First-principles data

Ti-terminated C49 TiSi2(010) / 8 Cl atoms per nm² / Si2-terminated C49 TiSi2(010) junction, written bottom/top, parallel close-packed rows by r2SCAN + Landauer transport (remark: this method missed its lab check on sharp joins of pure metals; an idealized interface) -> specific resistance 153 fΩ m², mean electron reflection probability 97.1 %, Landauer conductance per unit cross-sectional area 0.006327 ×10¹⁵ S/m²
In2O3 with an amorphous structure, In atom (bonded to 6 O; 3.50 Å from the defect) at interstitial H (charge +1; as a hydroxyl; nearest metals In at 2.4 Å, In at 2.4 Å, In at 2.5 Å, In at 2.7 Å and In at 3.5 Å) by DFT (r2SCAN) (remark: not checked against measurements; a learned potential made the glass; the structure isn't a minimum in HSE06; without the cell's charged background, about 0.2 eV higher per unit of positive charge; with the core hole its sign may differ) -> initial-state In 1s binding energy relative to the average for indium in the defect-free film -0.02 eV, change in the atom's initial-state In 1s binding energy on introducing the defect 0.08 eV